Q: What does DD-PBE0 on HSE06 geometries give for $\mathrm{V_{O}}$ in hexagonal lanthanum oxide (charge -2, spin 1, on the O site with 4 La at a mean 2.39 Å, about C3v symmetry, nucleus: La with 7 O at 2.37 to 2.77 Å, 6.02 Å from the atom with the most spin) (remark: hardly checked against measurements for such a metal; the orbital term is left out, and may be large; the isotropic part lacks core polarization)?
A: The isotropic ¹³⁹La hyperfine coupling a is -59.4 MHz and the axial ¹³⁹La hyperfine coupling b (A∥ = a + 2b) is -5.66 MHz.

Q: What does DD-PBE0 on HSE06 geometries give for the ($\mathrm{V_{O}}$ + $\mathrm{La_{Hf}}$) complex in monoclinic hafnium oxide in #14 (charge -2, spin 1/2, on the O site with 3 Hf at a mean 2.08 Å, about C1 symmetry, nucleus: La with 7 O at 2.25 to 3.15 Å, part of the defect, 3.49 Å from the atom with the most spin) (remark: hardly checked against measurements for such a metal; the isotropic part lacks core polarization)?
A: The isotropic ¹³⁹La hyperfine coupling a is -27.8 MHz and the axial ¹³⁹La hyperfine coupling b (A∥ = a + 2b) is 6.03 MHz.